Computed values

At the RPBE//rev-vdW-DF2 level, the reaction (CH3)3CNH2* → (CH3)3CNH* + H* on Mo(110) precovered with 1.7 C6H6 per nm² (1.75 nm² cell) (remark: any barrier to entering the layer is left out) shows a TS energy vs. gas-phase reactant of 1.04 eV. According to optB88-vdW//rev-vdW-DF2, HCOOH* dissociating to COOH* + H* on Ru(10-15) at 1.2 chd/nm² (1.69 nm² cell, chd: 1,3-cyclohexadiene) (remark: the same calculation in rev-vdW-DF2 missed its lab check on clean surfaces' barriers; any barrier to entering the layer is left out; the saddle is mainly another motion than the bond's breaking) has a TS energy vs. gas-phase reactant of -0.97 eV. At the optB88-vdW//rev-vdW-DF2 level, the reaction Ir(C2H4)2(acac)* → Ir(CH3C(O)CC(CH3)O)(C2H4)2* + H* on Ir(111) precovered with 11.2 Al per nm² (1.61 nm² cell, acac: acetylacetonate) (remark: the same calculation in rev-vdW-DF2 missed its lab check on clean surfaces' barriers; the barrier may be too high, as the path starts above the reactants' lowest state; the surface itself rearranges; the search may have missed a lower arrangement of the layer) shows a TS energy vs. gas-phase reactant of -1.91 eV. At the optB88-vdW//rev-vdW-DF2 level, the reaction Rh(cod)(Cp)* → Rh(cod)* + (Cp)* on Rh(111) precovered with 7.6 O per nm² (1.57 nm² cell, cod: 1,5-cyclooctadiene) (remark: the same calculation in rev-vdW-DF2 missed its lab check on clean surfaces' barriers; the layer has a lower arrangement that the search missed; the search may have missed a lower arrangement of the layer; the path may rise further; any barrier to entering the layer is left out; only an estimate, as no saddle converged) shows a TS energy vs. gas-phase reactant of -0.76 eV.